HSE06 on r2SCAN geometries gives an O atom (bonded to 1 In, 1 Ga and 1 Zn; 2.85 Å from the defect) at an O vacancy holding two H (charge +2; as one H on metal and a hydroxyl; the missing O was bonded to 2 In and 1 Ga; nearest metals Ga at 1.8 Å, In at 2.1 Å, In at 2.5 Å, Ga at 2.9 Å and Zn at 3.1 Å) in amorphous In-Ga-Zn oxide (In:Ga:Zn = 2:3:1) (remark: such values missed their lab check; a learned potential made the glass) a ¹⁷O quadrupole coupling constant (C_Q) of 6.20 MHz. rev-vdW-DF2 predicts that the band of the Si-O stretch of OH bonded to Si (mixed with the bend of OH bonded to Si; motion of the slab's own bonds; the lower in wavenumber of 2 such; one mode per cell) at the reacting site before the step O-MoCl4* + SiH4 → O-MoHCl3* + SiH3Cl (earlier: MoCl5 binds at O-H and loses Cl as HCl) on α-cristobalite SiO2(101) with 4.9 single silanols per nm² (1.6 nm² cell) (remark: such values missed their lab check in r2SCAN+rVV10) has a harmonic normal-mode frequency of 887 cm-1. DD-PBE0 on HSE06 geometries predicts that Ag on Ga's site in wurtzite GaN in P63mc (charge 0, spin 1, about Cs symmetry, nucleus: Ga with 4 N at 1.94 to 1.95 Å, 1.94 Å from the atom with the most spin, mean of 2 alike, the lower in axial coupling's size of 2 such) has a ⁶⁹Ga nuclear quadrupole coupling eQV_zz/h of 8.28 MHz and a spin density integrated over the atom's Voronoi cell of -0.002 electrons. optB88-vdW//rev-vdW-DF2 predicts that the reaction Al(acac)Cl* → AlCl* + acac* on Al/Cu-terminated θ-CuAl2(101) (acac: acetylacetonate) (remark: this method puts whole depositions too far uphill) has a ΔE of reaction with adsorbates at infinite separation of 0.88 eV. rev-vdW-DF2 predicts that subsurface S interstitial at the Si-terminated NbSi2(10-12) surface (energetically most favourable site up to 2.15 Å into the slab, at 1.0 S atoms per square nanometre) (remark: a host atom moved far off its site; metastable, as a structure with a displaced host atom lies over 1 eV lower) has a lowest of the three S normal-mode frequencies in a rigid host of 216 cm-1, a S vibrational frequency (second highest of three modes, frozen lattice) of 284 cm-1 and a highest of the three vibrational frequencies of S (host atoms fixed) of 439 cm-1. r2SCAN on HSE06 geometries gives the Mg-Mg pair (MgAl–MgAl) in α-Al2O3 (charge +1, spin 3/2, about C1 symmetry, nucleus: Mg with 6 O at 1.90 to 2.28 Å, part of the defect, 2.01 Å from the atom with the most spin) (remark: the ground state is unsure) a ²⁵Mg nuclear quadrupole coupling constant of -7.28 MHz and a spin density integrated over the atom's Voronoi cell of 0.002 electrons. GGA-PBEsol predicts that 4-atom Ti nucleus on a Rh(111) substrate (minimum-energy piled-up or vertical arrangement) has a shortest Ti-Ti distance in the cluster of 2.70 Å, a d_min to surface Rh of 2.34 Å, a sum of the Bader charges of the cluster atoms of 2.69 e, a net Hirshfeld spin moment of the cluster of 3.5 Bohr magnetons and an E_adh (vs. isolated cluster at its as-adsorbed geometry, positive if bound) of 14.33 eV. r2SCAN+rVV10 with HSE06 band edges predicts that P at an interstitial site (P_i) in ordered GeSe0.25S0.75 in P-1 (alloy with an ordered atomic arrangement) (remark: a lower state may be missing; a further charge may be stable) has a q_min (lowest stable charge state) of -1 e. r2SCAN+rVV10 gives anatase TiO2 co-doped with 3 P and 1 Li on Ti sites per 16 formula units (most stable of the configurations tested, unstressed, P1 space group) (remark: not checked against measurements) a mean distance between titanium and its coordinating neighbours of 1.917 Å, a shortest Ti–ligand distance of 1.760 Å, an ECoN(Ti) of 5.2, a maximum titanium offset with respect to its site in the ideal structure of 0.57 Å, a mean distance between phosphorus and its coordinating neighbours of 1.534 Å and a shortest P–ligand distance of 1.502 Å. RPBE on r2SCAN geometries gives Ti at an interstitial site (Ti_i) in Ta4N3 in I4/mmm (vacancy-ordered B1 superstructure) (remark: not checked against measurements) a Ti defect formation energy (reference: elemental bulk Ti) of 6.63 eV. rev-vdW-DF2 gives the reaction Ni(acac)2* → Ni(CH3C(O)CHC(CH2)O)(acac)* + H* on Ni/Si-terminated NiSi(111) precovered with 2.6 H per nm² (1.54 nm² cell, acac: acetylacetonate) a ZPE correction to Ea,fwd of -0.13 eV. r2SCAN+rVV10 gives the band of the antisymmetric C-H stretch of CH3 bonded to N (the 3rd highest in wavenumber of 3 such; 2 modes per cell) at the reacting site after the step SiMe2(NMe2)2 → SiMe2(NMe2)* + NMe2* on bare (-111) surface of monoclinic HfO2 (cell covering 1.3 square nanometres) (remark: such values missed their lab check in r2SCAN+rVV10; the product may have lower forms) a harmonic wave number of the lowest-energy mode in the band of 2919 cm-1 and a highest harmonic normal-mode frequency within the band of 2935 cm-1. RPBE//rev-vdW-DF2 predicts that the reaction Ru(Me-amd)2(CO)2* → Ru(CH3NC(CH3)NCH2)(Me-amd)(CO)2* + H* on Al-terminated RuAl(100) precovered with 13.6 H per nm² (1.61 nm² cell, Me-amd: N,N'-dimethylacetamidinate) (remark: it binds differently on the clean surface) has a change in apparent activation energy relative to the clean surface, both measured from the gas phase of -1.02 eV. PBEsol on rescaled r2SCAN geometries predicts that cleavage on the (0001) plane of Si in P63/mmc (hexagonal-diamond structure, cut between atomic planes 2.37 Å apart) (remark: not checked against measurements) has an unrelaxed cleavage energy (total for both faces) of 3.41 J/m2 and a rigid-block cohesive strength estimated at the separation of maximum traction in r2SCAN of 22.1 GPa. HSE06 ΔSCF gives a Si atom (bonded to 1 O at 1.63 Å and 3 N at 1.72 to 1.80 Å; bonded to the added O; 3.1 Å into the amorphous Si3N4 from the interface) at interstitial O (charge +1; spin moment 1 μB; 2.9 Å into the amorphous Si3N4 from the interface) in a stack of Si3N4 with an overlayer of SiO2 (remark: atoms' shifts narrowly missed their lab check; one small model of the interface; the mean of any spin-split line; atoms move off their sites; the frozen core made Si's shifts 12% too large in test molecules) a Si 2p binding energy shift relative to the average inside the defect-free amorphous Si3N4 of 1.21 eV. r²SCAN gives an O atom (neighbours Ga at 1.86 Å (which has 4 O), Zn at 1.95 Å (4 O), Zn at 1.97 Å (4 O), Zn at 2.00 Å (4 O)) in a-In–Ga–Zn–O with cation ratio In:Ga:Zn = 1:1:2 (quenched sample no. 7, free of defects) (remark: not checked against measurements; a learned potential made the glass) an O 1s BE shift (initial state only) vs. mean O BE of the defect-free film of 0.20 eV. r2SCAN+rVV10 predicts that cleavage fracture on (10-10) planes in HfSe2 in P-3m1 (1T polytype, split across a 1.08 Å interplanar gap, selenium exposed on both sides) has an energy per unit area to pull the two half-crystals rigidly apart by 0.15 Å of 0.061 J/m2, an energy per unit area to pull the two half-crystals rigidly apart by 0.3 Å of 0.208 J/m2, an energy per unit area to pull the two half-crystals rigidly apart by 0.45 Å of 0.399 J/m2, an energy per unit area to pull the two half-crystals rigidly apart by 0.56 Å of 0.550 J/m2, an energy per unit area to pull the two half-crystals rigidly apart by 0.6 Å of 0.605 J/m2 and an energy per unit area to pull the two half-crystals rigidly apart by 0.8 Å of 0.872 J/m2. LAK ΔSCF on r2SCAN geometries gives an added O atom (bonded to 1 Al at 1.86 Å and 2 Hf at 2.02 to 2.20 Å; 1.9 Å into the monoclinic HfO2(001) from the electrode's outer plane) at interstitial O (1.9 Å into the monoclinic HfO2(001) from the electrode's outer plane) in a stack of monoclinic HfO2(001) between Ti3AlC(001) electrodes (remark: atoms' shifts narrowly missed their lab check; one small model of the interface; the stack's own moments are left out; the oxide's binding energies are probably too high) a Fermi-level-referenced O 1s binding energy (calibrated with one measured line) of 530.83 eV. RPBE on r2SCAN geometries predicts that substitutional Sb on the C site (SbC) in Mo2C in Pbcn (rich limits from the elemental reference phases or the onset of spontaneous vacancy formation, neglecting secondary compound phases) (remark: not checked against measurements) has a dissolution energy of Sb from bulk Sb (Mo-rich) of 6.59 eV and a dissolution energy of Sb from bulk Sb (C-rich) of 7.14 eV. HSE06 ΔSCF on r2SCAN geometries predicts that an O atom (of a hydroxyl; neighbours In at 2.20 Å (which has 4 O), Zn at 2.30 Å (5 O), In at 2.37 Å (6 O); H at 0.976 Å; 0.98 Å from the defect) at interstitial H (charge -1; as a hydroxyl; nearest metals Ga at 2.7 Å, Zn at 2.7 Å, In at 2.8 Å, In at 3.0 Å and In at 3.2 Å) in amorphous In-Ga-Zn oxide (In:Ga:Zn = 10:1:1) (remark: a learned potential made the glass; it may ionize in a larger cell; metals trap two of the electrons, and in HSE06 such forms are almost never as stable as charge +1; includes a lasting rearrangement of the glass; without the cell's charged background, about 0.2 eV higher per unit of positive charge) has a XPS chemical shift ΔEb of the O 1s level relative to its mean in the defect-free film of 0.89 eV. ωB97X-D3(BJ) gives the gas-phase protolysis Rh(EtCp)(cod) + N2H4 → Rh(NH2NH)(cod) + EtCpH (EtCpH: 1-ethylcyclopentadiene, cod: 1,5-cyclooctadiene) a length of the first reactant's rhodium–carbon bond undergoing reaction of 2.21 Å, a Mayer bond order of the first reactant's reacting rhodium–carbon bond of 1.80, a Hirshfeld atomic charge on rhodium in reactant 1 of 0.35 e, a length of the reacting H–N bond in the second reactant of 1.02 Å and a MBO of the reacting H–N bond in reactant 2 of 0.99. r²SCAN gives an O atom (bonded to 2 In and 1 Zn; to 4 In without the defect; 3.06 Å from the defect) at an O vacancy holding two H (charge 0; as two H on metals; the missing O was bonded to 4 In; nearest metals In at 1.7 Å, In at 2.4 Å, In at 2.4 Å, In at 2.8 Å and Zn at 3.7 Å) in a-InZnO (In:Zn = 2:1) (remark: not checked against measurements; a learned potential made the glass; includes a lasting rearrangement of the glass; with the core hole its sign may differ) an O 1s BE shift (initial state only) vs. mean O BE of the defect-free film of -0.26 eV and an initial-state O 1s core-level binding energy shift relative to the same atom in the defect-free structure of -0.36 eV. r2SCAN+rVV10//rev-vdW-DF2 gives Al(CH3)2_ad on the RhAl(110) facet terminated by both Al and Rh and already bearing CH3 at a surface density of 7.9 nm⁻² (1.01 nm² of surface per periodic cell) (remark: the same calculation in rev-vdW-DF2 missed its lab check on clean surfaces) a formation energy, ΔE_form, using solid Al, CH4 gas and H2 gas as references of 0.85 eV and a change in adsorption energy relative to the clean surface (positive = weaker binding) of 1.07 eV. G0W0@ωB97X-D3(BJ)//ωB97X-D3(BJ) predicts that gaseous Si(NEt2)(OMe)3 (name: (diethylamino)trimethoxysilane) has an electron binding energy of occupied level 19, numbered downward from the highest with degenerate levels taken together of 16.6 eV, an electron binding energy of occupied level 20, numbered downward from the highest with degenerate levels taken together of 16.7 eV, an electron binding energy of occupied level 21, numbered downward from the highest with degenerate levels taken together of 17.8 eV and an electron binding energy of occupied level 22, numbered downward from the highest with degenerate levels taken together of 19.3 eV. HSE predicts that Zn at an interstitial site (Zn_i) in MgO in Fm-3m (in the energetically most favorable arrangement on its migration route) (remark: not checked against measurements) has a defect relaxation volume for q = 0 of 30.3 Å^3. HSE predicts that substitutional Pt on the Ga site (PtGa) in CuAu-type In0.5Ga0.5As (chemically ordered alloy, most stable configuration at every charge state) (remark: not checked against measurements) has a hydrostatic strain-induced shift in formation energy for charge state q = -1 at ΔV/V = -1.5%, with EF at the valence band maximum of -22 meV, a hydrostatic strain-induced shift in formation energy for charge state q = -1 at ΔV/V = +1.5%, with EF at the valence band maximum of 21 meV, a ΔE_form (-2% biaxial strain, (001) plane, q = -1, EF at VBM) of 173 meV, a ΔE_form (+2% biaxial strain, (001) plane, q = -1, EF at VBM) of -192 meV, a formation enthalpy change of the defect in charge state -1 with uniaxial loading along the tetragonal-cell [100] direction to -1% strain, preferred orientation, Fermi energy at the valence-band edge of 3 meV and a formation enthalpy change of the defect in charge state -1 with uniaxial loading along the tetragonal-cell [100] direction to +1% strain, preferred orientation, Fermi energy at the valence-band edge of -75 meV. HSE gives substitutional Zr on the Al site (ZrAl) in MgAl2O4 spinel (remark: this method missed its lab check on levels) a zero-phonon transition energy for hole capture by the q = 0 defect of 5.73 eV, a reorganisation energy λ for hole capture by a centre of charge 0 of 1.23 eV, an average phonon energy ⟨ħω⟩ for hole trapping at a defect of charge 0 of 79 meV, a lower bound on the electron–phonon coupling strength (Huang–Rhys S) for hole capture at defect charge 0 of 15.6, a classical barrier height Eb for nonradiative h⁺ capture at q = 0 of 4.11 eV and a PL band maximum ħω_max for radiative capture of a VBM hole in charge state 0 of 4.50 eV. r2SCAN with HSE06 band edges gives substitutional Sn on the In site (SnIn) in ordered In0.5Al0.5P in P-4m2 (remark: a further charge may be stable; this method missed its lab check) a most positive thermodynamically stable charge state of 1 e and a q_min (lowest stable charge state) of 0.00 e. RPBE+D4 predicts that Nb solute at the Mo(110)∥BLG coincidence-lattice interface (one solute in every 1.12 nm², 16:22 surface cells coincident, 6.2° twist, graphene lattice strained by -0.1% and -2.6%) (remark: the same calculation in r2SCAN missed its lab check; an idealized interface, with no sites tried inside the graphene; its dispersion energy is unsure; its electronic state is unsure) has a Rice-Wang strengthening energy per solute atom (negative if embrittling) with the solute on the graphene fracture surface of 6.10 eV. r2SCAN+rVV10 predicts that the etch step *RuO + *F → RuOF(g) (the Ru is an adatom, and takes F from the terrace) on Ru(10-10) with a terrace F density of 4.4 per nm² (simulation cell with a 0.92 nm² cross-section parallel to the surface) (remark: r2SCAN+rVV10's magnetism here may be an artefact; the open-shell product is less sure) has a zero-point correction to the reaction energy to the separated products of -0.04 eV. optB88-vdW//rev-vdW-DF2 predicts that the reaction SiH3Cl* → SiH2Cl* + H* on Si-terminated Mo3Si(110) precovered with 8.9 Si per nm² (1.35 nm² cell) (remark: not checked against measurements) has a ΔE of reaction with adsorbates at infinite separation of -0.73 eV. PBEsol on r2SCAN geometries gives interstitial Mo in amorphous CaMgSi2O6 (ground-state site in each structural model, averaged over models) (remark: not checked against measurements; a learned potential made the glass) a (+4/+3) transition level above the valence band of 1.05 eV, a (+3/+1) transition level above the valence band of 2.56 eV and a (+1/0) donor level above the valence band of 3.23 eV.